DFT results

Nb2C(11-20) surface (P-3m1, No. 164), 4.7 Å slab by DFT (PBE) -> surface energy per unit area 2.9 J/m^2
ordered W0.5Mo0.5Si2(110) surface (Cmme, No. 67), 5.9 Å slab by PET-OMAD-S (machine-learned potential) -> surface energy per unit area 2.7 J/m^2
TaW (Cmmm), (010) surface, 9.2 Å film by DFT (PBE) -> surface energy per unit area 2.7 J/m^2
CaInAl2As(11-20) surface (P3m1, No. 156), 8.8 Å slab by DFT (PBE) -> surface energy per unit area 0.4 J/m^2
MnFeNi(110) surface (I4mm, No. 107), 5.2 Å slab by r2SCAN+rVV10 (remark: doubtful: it includes the strain energy of another functional's geometry) -> surface energy per unit area 1.6 J/m^2
zinc-blende GaSb(110) surface (F-43m, No. 216), 11.0 Å slab by DFT (PBE) -> surface energy per unit area 0.5 J/m^2
stannite Cu2CdGeSe4 (I-42m), (100) surface, 5.7 Å film by PET-MAD-S 1.6 (machine-learned potential) -> surface energy per unit area 0.7 J/m^2
Ti2VCN2(10-10) surface (P-3m1, No. 164), 10.4 Å slab by vdW-DF-cx (remark: doubtful: it includes the strain energy of another functional's geometry) -> surface energy per unit area 3.2 J/m^2
TiTaC2(10-10) surface (R-3m, No. 166), 5.4 Å slab by DFT (PBE) (remark: doubtful: it includes the strain energy of another functional's geometry) -> surface energy per unit area 3.9 J/m^2
RuSn2(101) surface (I4/mcm, No. 140), 10.6 Å slab by PET-OMat-S (machine-learned potential) -> surface energy per unit area 0.9 J/m^2
InGaAsSb(11-20) surface (P3m1, No. 156), 4.3 Å slab by PET-OMat-S (machine-learned potential) -> surface energy per unit area 0.2 J/m^2
CsCl-type SiCo(110) surface, 5.9 Å slab by DFT (PBE) -> surface energy per unit area 0.9 J/m^2
rock-salt CaO (Fm-3m), (110) surface, 5.1 Å film by DFT (PBE) -> surface energy per unit area 1.6 J/m^2; vs measured: CaO (Fm-3m): mean surface energy 1.31 J/m² (296 K, total surface energy, heat of solution)
ordered InAs0.75Sb0.25(11-20) surface (P3m1, No. 156), 8.9 Å slab by PBE+D3(BJ) (remark: doubtful: it includes the strain energy of another functional's geometry) -> surface energy per unit area 0.5 J/m^2
Sr2HfO4(010) surface (Pbam, No. 55), 10.3 Å slab by DFT (PBE) -> surface energy per unit area 1.1 J/m^2
ordered Ge0.5Si0.5O2(110) surface (C222_1, No. 20), 5.1 Å slab by DFT (PBE) -> surface energy per unit area 0.6 J/m^2
CoNi2Si6(10-10) surface (P-3m1, No. 164), 9.9 Å slab by r2SCAN meta-GGA (remark: doubtful: it includes the strain energy of another functional's geometry) -> surface energy per unit area 1.8 J/m^2
MgPb(001) surface (C2/m, No. 12), 10.7 Å slab by DFT (PBE) -> surface energy per unit area 0.4 J/m^2
ordered In0.5Ga0.5Sb(11-20) surface (P3m1, No. 156), 6.7 Å slab by PET-MAD-S 1.6 (machine-learned potential) -> surface energy per unit area 0.5 J/m^2
LaNiGa2(100) surface (Cmmm, No. 65), 4.3 Å slab by r2SCAN meta-GGA (remark: doubtful: it includes the strain energy of another functional's geometry) -> surface energy per unit area 1.2 J/m^2
PtGe2 (Pnnm), (100) surface, 5.8 Å film by DFT (PBEsol) -> surface energy per unit area 1.7 J/m^2
ordered Al0.4Ga0.6P(100) surface (I-4m2, No. 119), 5.8 Å slab by DFT-LDA (remark: doubtful: it includes the strain energy of another functional's geometry) -> surface energy per unit area 1.1 J/m^2
Ga2SbBi(110) surface (I-42d, No. 122), 6.7 Å slab by DFT (PBE) -> surface energy per unit area 0.4 J/m^2
PdAu3(100) surface (I4/mmm, No. 139), 8.1 Å slab by EAM (force field) -> surface energy per unit area 1.2 J/m^2
ε-Ag3Sn(100) surface, 4.9 Å slab by RPBE (remark: doubtful: it includes the strain energy of another functional's geometry) -> surface energy per unit area 0.4 J/m^2
wurtzite-derived MgGeN2(010) surface, 13.3 Å slab by PET-OMat-S (machine-learned potential) -> surface energy per unit area 1.6 J/m^2
ordered In0.25Al0.75N(11-20) surface (P3m1, No. 156), 4.8 Å slab by DFT (PBEsol) -> surface energy per unit area 2.0 J/m^2
rock-salt YBi(001) surface, 12.7 Å slab by MACE-MPA-0 (machine-learned potential) -> surface energy per unit area 0.5 J/m^2
ScInN2 (Pmmn), (010) surface, 6.9 Å film by SevenNet-0 (machine-learned potential) -> surface energy per unit area 0.7 J/m^2
CuAl(11-20) surface (R-3m, No. 166), 5.5 Å slab by DFT (PBEsol) -> surface energy per unit area 1.4 J/m^2
VNbC2(11-20) surface (P-6m2, No. 187), 9.1 Å slab by r2SCAN meta-GGA (remark: doubtful: it includes the strain energy of another functional's geometry) -> surface energy per unit area 3.0 J/m^2
Sn2SeTe (R-3m), (11-20) surface, 4.3 Å film by LAK (remark: doubtful: it includes the strain energy of another functional's geometry) -> surface energy per unit area 0.1 J/m^2